DFT results

Task: estimate the DFT-PBE result for SSe₅Zn₆ in Cm, #8.
Answer: electron band mass 0.10 mₑ

Task: estimate the DFT-PBEsol result for CoCu₂Ni₂Rh in Pmm2, #25 (1 + 1 superlattice).
Answer: magnetic moment per atom 0.60 Bohr magnetons per atom

Q: What does PET-OMat-S (machine-learned potential) give for Cd2SeTe in P3m1?
A: The atomic volume is 33.1 Å^3/atom.

Q: What does DFT (r2SCAN) give for LaMgO₄Sc in P4/nmm, #129 (2 + 2 superlattice)?
A: The electron band mass is 0.75 mₑ.